Simulation summary

HSE06 run on an O vacancy near the interface of amorphous La2O3 on amorphous HfO2, 1.5 Å into the amorphous La2O3 from interface 2, at a site bonded to 1 Hf + 2 La (remark: one site in one model; the glass itself may hold the carrier; a lower structure may be missing; this method missed its lab check; includes rebonding) finished: vertical defect level above the valence band edge of amorphous La2O3, charge state +1 to +2 = 2.35 eV, reorganisation energy released in charge state +2 after vertical charge transition from +1 = 1.43 eV, total mass-weighted displacement, +2/+1 = 8.9 amu^½ Å
HSE06 run on O vacancy in the vicinity of the a-SiO2/a-La2O3 interface, 2.2 Å into the amorphous La2O3 from interface 2, at a site bonded to 4 La (remark: one site in one model; the glass itself may hold the carrier; a nearby site is lower; a lower state of another sort isn't counted; not converged with the cell's size; a lower structure may be missing; this method missed its lab check; includes rebonding) finished: vertical defect level above the valence band edge of amorphous La2O3, charge state +1 to +2 = 2.27 eV, reorganisation energy released in charge state +2 after vertical charge transition from +1 = 1.53 eV, total mass-weighted displacement, +2/+1 = 14.8 amu^½ Å